Computed values

Ga3Cu2Sc (No. 191) by DFT-LDA => D(E) averaged from about 0.2 eV below to about 0.2 eV above E_F 0.307 states/eV per atom
A15 Cr3Si, -3.6% biaxial strain in the (001) plane, other dimensions held by GGA-PBEsol => D(E) averaged from about 0.2 eV below to about 0.2 eV above E_F 0.596 states/eV per atom, energy relative to the unstrained structure 65.84 meV atom⁻¹, average of the two in-plane principal stresses (tension taken as positive) -28.88 GPa